Computed values

compound; space group; system; method; result
beta-Ga2O3; C2/m; Cl on O's site next to Li on Ga's site, charge 0, spin 1/2, on the Ga site with 4 O at a mean 1.84 Å and the O site with 3 Ga at a mean 1.91 Å, about C1 symmetry, nucleus: Cl with 1 Li at 2.27 Å and 2 Ga at 2.33 to 2.35 Å, part of the defect, 3.01 Å from the atom with the most spin; HSE06; "³⁵Cl quadrupole coupling constant 16.8 MHz; EFG asymmetry parameter η 0.25; integrated spin magnetization in the atom's Voronoi volume 0.011 electrons; spin-up minus spin-down p occupation in the atom's PAW sphere 0.010 electrons"
4H-SiC; P63mc; B on C's site next to Cl on C's site, 4H polytype, charge +1, spin 1/2, on the hexagonal site of C and the quasi-cubic site of C, about Cs symmetry, nucleus: Cl with 4 Si at 2.24 to 2.49 Å, part of the defect, 2.49 Å from the atom with the most spin; PBEsol on HSE06 geometries; "³⁵Cl quadrupole coupling constant 11.0 MHz; integrated spin magnetization in the atom's Voronoi volume 0.016 electrons"